With the Bethe-Salpeter equation (on r2SCAN's bands), we obtain for Sr2La2O5 (Cmce, No. 64) a BSE binding energy of the lowest singlet exciton of 0.626 eV, an energy separation from S1 to the first bright excitonic state of 29 meV, a splitting between the lowest singlet and the first non-dark singlet of 0.000 meV, a total oscillator strength of the lowest bright exciton of 0.13 per nm³, a polarization-maximized oscillator strength of the lowest bright excitonic transition of 0.4 per nm³ and a singlet–triplet exchange splitting of the lowest exciton of 26.9 meV.
Calculations on TiAg3 (P4/nmm, No. 129) with r2SCAN, from the Fermi surface yield an average Drude plasma frequency of 5.25 eV.
With DFT-r2SCAN, we obtain for the (001) facet of ThSiO4 (P2_1/c, No. 14) a surface formation energy of 0.90 J/m2.
Calculations on B2 PdIn (gap: HSE06, wavelength: 193, period: 100, width: 30, height: 150) with r2SCAN, with independent particles yield an optical constant n of the film at a wavelength of 193 nm of 1.75 and a thin-film extinction coefficient (k) at λ = 193 nm of 2.10.